## Ag2CdSiS3Se (010) (Cm), slab thickness = 3.9 Å
MS0 results
remark: doubtful: it includes the strain energy of another functional's geometry
surface energy: 0.36 J/m2

## hafnium tantalum niobium nitride HfTa2Nb3N6 (P-6m2), substitutional Ti impurity at the Ta site, 1 of 8 replaced
PBEsol+DMFT results
largest lasting moment of a d shell in the paramagnet: 0.076 μB
largest instantaneous moment of a d shell: 1.569 μB

## barium yttrium copper telluride BaYCuTe3 (Cmcm), substitutional As impurity at the Te site (6-fold site), 1 of 18 replaced
r²SCAN results
lattice constant a: 4.405 Å
lattice constant b: 14.93 Å
lattice constant c: 11.44 Å
mean distance from the doped site to its nearest neighbour: 2.408 Å
change in volume per atom: -0.812 %

## cerium bromide CeBr3 (P63/m), (0001)-oriented surface, slab thickness = 12.9 Å
HSE06 results
net magnetic moment: 0.25 μB/atom

## Ga6Te3Se2S (Cm), neutral antisite S on the Se sublattice (site 1 of 2), 36-atom host supercell, chemical potentials taken from the elemental phases
r²SCAN+D3(BJ) results
formation energy: -0.25 eV

## As2SSe2 (C2/m)
LDA (VWN) results
theoretical band gap: 0.40 eV
expt.: As2SSe2 (amorphous): optical gap = 1.94 eV

## Ti5Sn2 (C2/m)
HSEsol results
density of states within about 0.4 eV of the Fermi level: 0.688 states/eV per atom

## platinum telluride Pt2Te (P63/mmc), (0001)-oriented surface, slab thickness = 4.3 Å
r²SCAN results
density of states within about 0.2 eV of the Fermi level: 0.712 states/eV per atom

## Ga2NP (P1)
r²SCAN+D4 results
theoretical widest gap near the Fermi level: 0.634 eV
theoretical gap between filled and empty levels: 0.634 eV

## Sc6As3PS2 (P-1), substitutional N impurity at the S site, 1 of 6 replaced
r²SCAN results
density of states within about 0.4 eV of the Fermi level: 0.272 states/eV per atom

## indium aluminum sulfide InAlS3 (C2/m), neutral antisite Al on the In sublattice, 30-atom host supercell, chemical potentials taken from the elemental phases
mBEEF results
remark: doubtful: it includes the strain energy of another functional's geometry
formation energy: -1.32 eV

## Hf3GaN2 (P63/mmc)
rMGGAC results
density of states within about 0.4 eV of the Fermi level: 0.328 states/eV per atom

## intermetallic Hf2FeCu (110) (P4/mmm), slab thickness = 8.8 Å
HSE06 results
remark: doubtful
work function: 3.96 eV

## intermetallic Zr4AgZn (P4/mmm)
MACE-MPA-0 (machine-learned potential) results
volume: 20.9 Å³/atom

## magnesium zinc indium oxide MgZnIn4O8 (R3m), neutral O vacancy (next to 2 In, 1 Mg and 1 Zn), 28-atom host supercell, chemical potentials taken from the elemental phases
HSE06 results
formation energy: 4.32 eV

## Ga4NPAs2 (Amm2), Si substituting for As, 1 in 8
HSE06 results
theoretical gap between filled and empty levels: 0.000 eV

## Mg3Cd3SSe5 (Cm)
SevenNet-0 (machine-learned potential) results
bulk modulus: 46 GPa

## BaSbAs (010) (P21/m), slab thickness = 10.7 Å
r²SCAN+SOC results
remark: doubtful: it includes the strain energy of another functional's geometry
surface energy: 0.52 J/m2

## intermetallic RhCu2Al3 (P4/mmm)
MACE-MPA-0 (machine-learned potential) results
formation energy: -0.50 eV/atom

## Ti4InGeC2 (P-6m2)
HSE06 results
theoretical band gap: 0.00 eV

## intermetallic CrW5Pt2 (P-4m2)
PBEsol results
density of states within about 0.4 eV of the Fermi level: 0.955 states/eV per atom
spin polarisation near the Fermi level: -5.49 %
largest spin moment on one atom: 0.784 μB
energy of mixing from Cr3Pt and W3Pt in the Pm-3n structure: 14.86 meV/atom

## intermetallic YbCd2 (P63/mmc), neutral Cd vacancy (12-fold site), 36-atom simulation cell
r²SCAN results
mean outward shift of the defect site's first shell of neighbours: -0.034 Å
largest shift of a host atom: 0.137 Å

## intermetallic Fe2IrAl3 (110) (P4/mmm), slab thickness = 4.1 Å
PBEsol+SOC results
work function: 4.66 eV

## antifluorite Li2O, substitutional Ag impurity at the Li site, 1 of 32 replaced
PBEsol results
substitution energy: 3.99 eV

## Y4AsSe3 (I4/mmm), Bi substituting for Y (next to 2 As and 4 Se), 1 in 16
HSE06 results
remark: doubtful: it includes the strain energy of another functional's geometry
substitution energy: 4.36 eV

## intermetallic Ir7Ga (Fm-3m), substitutional Zn impurity at the Ga site, 1 of 4 replaced
r²SCAN results
substitution energy: 0.29 eV

## scandium hafnium nitride Sc4HfN4 (R-3m), neutral Hf vacancy, 36-atom host supercell, chemical potentials taken from the elemental phases
r²SCAN-L results
remark: doubtful: it includes the strain energy of another functional's geometry
formation energy: 3.89 eV

## ZrPtS3Te (P3m1)
rVV10 results
density of states within about 0.4 eV of the Fermi level: 0.275 states/eV per atom
shear modulus (Hill average): 23.32 GPa
Young's modulus (Hill average): 58.63 GPa
elastic constant C11: 122.2 GPa
elastic constant C12: 33.07 GPa
elastic constant C13: 18.33 GPa

## intermetallic MgNbRuAl (F-43m), neutral antisite Ru on the Al sublattice, 32-atom simulation cell
SOGGA11-X results
remark: doubtful
theoretical widest gap near the Fermi level: 1.772 eV
theoretical gap between filled and empty levels: 1.772 eV

## intermetallic Ti3PdAl2 (100) (Cmmm), slab thickness = 3.8 Å
r²SCAN results
density of states within about 0.2 eV of the Fermi level: 1.792 states/eV per atom

## intermetallic TiNbV (110) (P4/nmm), slab thickness = 4.5 Å
r²SCAN+rVV10 results
density of states within about 0.2 eV of the Fermi level: 1.529 states/eV per atom

## Ca2La2InSnGe4 (P2/m)
BEEF-vdW results
theoretical band gap: 0.00 eV